DFT results

Crystal, Symmetry, Case, Theory, Work function [eV]
(11-20) palladium ditelluride surface, P-3m1, t_film = 4.0 Å, r²SCAN, 4.20